Calculated properties

Formula, Space group, Case, Functional, Remark, γ_surf [J/m^2]
hexagonal CuS(21-30), #186, -, r2SCAN meta-GGA, -, 0.55
half-Heusler BiNiY(100), #216, spin polarisation off, r2SCAN+rVV10, -, 1.39
cubic La2LuMg(331), #225, -, r2SCAN meta-GGA, -, 0.94
tetragonal CO2Sc3(001), #139, -, r2SCAN meta-GGA, -, 0.95
orthorhombic LaMgSi(101), #62, -, r2SCAN meta-GGA, -, 0.94
orthorhombic MoNbTa(010), #42, -, r2SCAN meta-GGA, -, 2.56
trigonal K2O9Si4(0001), #147, -, r2SCAN+rVV10, -, 0.32
orthorhombic RhScSi(001), #62, -, r2SCAN meta-GGA, -, 2.00
cubic Ba2O6TaY(100), -, -, r2SCAN meta-GGA, -, 1.14
michenerite (BiPdTe), -, (211)-oriented surface, r2SCAN meta-GGA, -, 0.60
A15 Mo3Sn, Pm-3n, (211) surface, r2SCAN meta-GGA, -, 2.32
hR24-B3W(11-23), #166, -, r2SCAN meta-GGA, -, 3.02
cubic CaLiPtSn(111), #216, -, r2SCAN meta-GGA, -, 0.64
cubic Be2IrPt(311), #225, -, DFT (PBE), -, 2.69
CaAu2, Imma, (011) surface, r2SCAN+rVV10, -, 0.93
rhombohedral Ba2Cd2Pd11Ra2(0001), #166, -, r2SCAN meta-GGA, -, 0.25
orthorhombic AuBaSi(031), #71, -, r2SCAN meta-GGA, -, 0.67
W10ZnC10, P3m1, (0001) surface, r2SCAN meta-GGA, -, 1.09
trigonal HgSe4Y2(01-11), #164, -, r2SCAN+rVV10, may be polar, 0.55
tetragonal BeIr2(101), #140, -, DFT (PBE), -, 2.37
L12 Al3Sc(221), -, -, r2SCAN+rVV10, -, 1.67
orthorhombic La2Sb(011), #58, -, DFT (PBE), perhaps lowered by a distortion, 0.45
cubic BeBiSc3(100), #221, -, r2SCAN+rVV10, -, 1.17
trigonal CeMo6Zr2(0001), #164, alternative slab cut, DFT (PBE), -, 1.82
AcPtP, P63/mmc, (10-12) surface, r2SCAN meta-GGA, -, 0.94
tetragonal Sb2V(110), #140, alternative slab cut, DFT (PBE), -, 0.59
monoclinic Au3BiIn(001), #6, -, r2SCAN+rVV10, -, 0.38
β-HNSr(110), -, -, r2SCAN+rVV10, -, 0.60
cubic CdHg3Te4(210), #215, -, DFT (PBE), -, 0.13
tetragonal GeHfS(001), #129, -, r2SCAN+rVV10, -, 0.73
ZrAsS, P4/nmm, (101) surface, r2SCAN+rVV10, -, 0.86
cubic Ca3NPo(211), #221, -, r2SCAN+rVV10, -, 0.54